Simulation summary

1. trigonal Ga<sub>4</sub>Te<sub>2</sub>SeS [P3m1, #156], under uniaxial strain of -2.4% in the [11-20] direction, other dimensions fixed: PBE+D3(BJ) mean nearest-neighbor separation 2.485 Å, minimum distance from S to its nearest neighbors 2.419 Å, maximum first-shell bond length around sulfur 2.441 Å
2. monoclinic W<sub>3</sub>Mo [P2/m, #10], under uniaxial strain of +1.5% in the [100] direction, other dimensions fixed: PBEsol mean nearest-neighbor separation 2.729 Å, minimum distance from W to its nearest neighbors 2.728 Å, maximum first-shell bond length around tungsten 2.778 Å
3. rhombohedral ScBiAl<sub>2</sub>O<sub>6</sub> [R3, #146], same cell size and shape as ScInAl<sub>2</sub>O<sub>6</sub>: PBEsol mean nearest-neighbor separation 1.925 Å, average distance from the Bi site to its 6 nearest neighbors 2.371 Å
4. Nb2NPO [P2/m], on the lattice of V2NPO: PBEsol mean nearest-neighbor separation 2.040 Å, average distance from the Nb site to its 4 nearest neighbors 1.973 Å
5. trigonal TlGaSeTe [P3m1, #156], under biaxial strain of -3.6% in the (0001) plane, other dimensions fixed: PBE+D3(BJ) mean nearest-neighbor separation 2.633 Å, minimum distance from Tl to its nearest neighbors 2.604 Å
6. orthorhombic ZrTiH<sub>2</sub> [Pmmm, #47], under biaxial strain of +2% in the (010) plane, other dimensions fixed: PBE mean nearest-neighbor separation 1.957 Å, minimum distance from Ti to its nearest neighbors 1.922 Å, maximum first-shell bond length around titanium 1.922 Å
7. monoclinic Ru<sub>2</sub>GeSi [P2<sub>1</sub>, #4], under biaxial strain of +1.5% in the (001) plane, other dimensions fixed: PBEsol mean nearest-neighbor separation 2.422 Å, minimum distance from Ge to its nearest neighbors 2.441 Å, maximum first-shell bond length around germanium 3.018 Å
8. Hf2ZrNbO8 [Pmm2], +2% biaxial strain in the (001) plane, other dimensions held: PBE mean nearest-neighbor separation 2.079 Å, minimum distance from O to its nearest neighbors 2.062 Å, maximum first-shell bond length around oxygen 2.092 Å
9. monoclinic CsSc<sub>3</sub>Au<sub>2</sub>Te<sub>6</sub> [C2/m, #12], under uniaxial strain of +1.5% in the [010] direction, other dimensions fixed: LDA mean nearest-neighbor separation 2.864 Å, minimum distance from Sc to its nearest neighbors 2.811 Å, maximum first-shell bond length around scandium 2.957 Å
10. HfTiN2 [P-3m1], on the lattice of HfMoN2: PBE mean nearest-neighbor separation 2.208 Å, average distance from the Ti site to its 6 nearest neighbors 2.171 Å
11. tetragonal Zr<sub>3</sub>TiO<sub>8</sub> [I-42m, #121], under biaxial strain of +2% in the (110) plane, other dimensions fixed: PBEsol mean nearest-neighbor separation 1.988 Å, minimum distance from O to its nearest neighbors 1.851 Å, maximum first-shell bond length around oxygen 2.254 Å
12. trigonal VSnS<sub>2</sub>Se<sub>2</sub> [P3m1, #156], under biaxial strain of +2% in the (0001) plane, other dimensions fixed: PBE+D3(BJ) mean nearest-neighbor separation 2.538 Å, minimum distance from S to its nearest neighbors 2.410 Å, maximum first-shell bond length around sulfur 2.578 Å
13. As1 Br2 K1 Sn2 [P-6m2], sheared by +3.6% between the [0001] and [11-20] axes: PBEsol mean nearest-neighbor separation 3.032 Å, minimum distance from Sn to its nearest neighbors 2.924 Å, maximum first-shell bond length around tin 3.352 Å
14. tetragonal Cs<sub>2</sub>InBiCl<sub>6</sub> [P4/mmm, #123], shear strain of +4.5% between the [110] and [001] directions: PBEsol mean nearest-neighbor separation 2.927 Å, minimum distance from Cl to its nearest neighbors 2.708 Å, maximum first-shell bond length around chlorine 2.823 Å
15. SnIn<sub>2</sub>Se<sub>4</sub>, 2D sheet: rev-vdW-DF2 mean nearest-neighbor separation 2.752 Å, thickness excluding van der Waals radii 10.20 Å, a-axis length 4.022 Å, average distance from the In site to its 6 nearest neighbors 2.834 Å
16. Pd<sub>5</sub>AlI<sub>2</sub>, 2D sheet, uniaxial strain of -0.75% in the sheet plane, transverse to the shortest primitive vector: PBEsol mean nearest-neighbor separation 2.672 Å, thickness excluding van der Waals radii 7.185 Å, minimum distance from Pd to its nearest neighbors 2.659 Å, maximum first-shell bond length around palladium 2.834 Å, resulting in-plane strain in the transverse direction 0.190 %
17. rhombohedral PtPdSi<sub>4</sub> [R-3m, #166], shear strain of +4.5% between the [1-100] and [0001] directions: PBE mean nearest-neighbor separation 2.519 Å, minimum distance from Pt to its nearest neighbors 2.521 Å, maximum first-shell bond length around platinum 2.632 Å
18. trigonal cobalt trichloride [P3<sub>2</sub>12, #153], same cell size and shape as CrCl<sub>3</sub>: rVV10 mean nearest-neighbor separation 2.297 Å, average distance from the Co site to its 6 nearest neighbors 2.298 Å
19. HfTiS<sub>2</sub>Se<sub>2</sub>, 2D sheet, isotropic in-plane strain of +1%: PBEsol mean nearest-neighbor separation 2.495 Å, thickness excluding van der Waals radii 3.219 Å, minimum distance from Se to its nearest neighbors 2.566 Å, maximum first-shell bond length around selenium 2.637 Å
20. cubic calcium ruthenium trioxide [Pm-3m, #221], same cell size and shape as CaSnO<sub>3</sub>: PBE mean nearest-neighbor separation 2.202 Å, average distance from the Ru site to its 6 nearest neighbors 2.033 Å
21. TaMoS2Se2 [P3m1], +1.5% shear strain between [1-100] and [11-20]: PBE+D3(BJ) mean nearest-neighbor separation 2.471 Å, minimum distance from Se to its nearest neighbors 2.534 Å, maximum first-shell bond length around selenium 2.586 Å
22. indium(II) selenide, 2D sheet, isotropic in-plane strain of +1.5%: PBEsol mean nearest-neighbor separation 2.655 Å, thickness excluding van der Waals radii 5.280 Å, minimum distance from In to its nearest neighbors 2.655 Å, maximum first-shell bond length around indium 2.777 Å
23. Fe2Co2Ni [I4mm], +1.2% shear strain between [110] and [001]: PBEsol mean nearest-neighbor separation 2.386 Å, minimum distance from Fe to its nearest neighbors 2.391 Å, maximum first-shell bond length around iron 2.808 Å
24. Ti3C2F [P-4m2], +1.12% shear strain between [100] and [001]: PBEsol mean nearest-neighbor separation 2.159 Å, minimum distance from C to its nearest neighbors 2.126 Å, maximum first-shell bond length around carbon 2.199 Å